First-principles data

formula  symmetry  system  functional  remark  result
VFeAg$_2$S$_4$  Amm2, orthorhombic  at the lattice parameters of Ag$_2$FeSnS$_4$  r2SCAN  -  calculated band gap 0.00 eV
Ag$_4$Mg$_2$LaSr$_5$  I4/mmm, tetragonal  -  HSE06  -  average DOS within approximately ±0.4 eV of the Fermi level 0.712 states/eV per atom
Nb$_5$TaZr$_2$Se$_{12}$  P1, triclinic  -  SCAN+rVV10  doubtful  harmonic average of the effective mass of holes over crystal directions 3.903 mₑ
Ga$_2$CuPt$_4$Y  P4/mmm, tetragonal  -  PET-OMAD-S (machine-learned potential)  -  C$_{44}$ 52.65 GPa; ν (Hill average) 0.369; longitudinal sound speed in the polycrystalline material 3.993 km/s; shear sound speed (polycrystalline) 1.817 km/s; Θ$_D$ (elastic) 244.9 K